Computed values

compound	symmetry	case	method	remark	e²Qq/h (⁵⁹Co) [MHz]
diamond cubic elemental silicon	Fd-3m	pair made of a substitutional Ga impurity and interstitial Co, charge 0, spin 1, about C3v symmetry, nucleus: Co with 1 Ga at 2.43 Å and 9 Si at 2.45 to 2.76 Å, part of the defect and with the most spin	PBEsol on HSE06 geometries	not checked against measurements	19.0